Calculated properties

| Crystal | System | Functional | Remark | Specific resistance for spin-up electrons [fΩ m²] | Specific resistance of the spin-down channel [fΩ m²] |
|---|---|---|---|---|---|
| Mn substituting for Al at the Σ5 (210)[001] symmetric tilt grain boundary in L12 Al3Sc | 2.68 solute atoms per nm² | r²SCAN + Landauer transport | this method missed its lab check on pure metals' clean boundaries; what a magnetic solute adds depends strongly on the functional; may not be converged | 5.52 | 3.91 |
| Mn at the Σ5 (210)[001] symmetric tilt grain boundary in bcc Mo | substituting for Mo, 1.13 solute atoms per nm² | r²SCAN + Landauer transport | this method missed its lab check on pure metals' clean boundaries; what a magnetic solute adds depends strongly on the functional; the functionals differ on the solute's moment; may not be converged | 1.85 | 1.82 |
| (21-34) twin-matrix interface in HCP titanium | - | PBEsol + Landauer transport | the same calculation in r2SCAN missed its lab check; its magnetic state is unsure | 3.93 | 3.93 |
| Mn in the core of the Σ13 (431)[-111] STGB in FCC Cu | substituting for Cu, 1.02 solute atoms per nm² | r²SCAN + Landauer transport | this method missed its lab check on pure metals' clean boundaries; the functionals differ widely on the added resistance; what a magnetic solute adds depends strongly on the functional; may not be converged | 0.288 | 0.332 |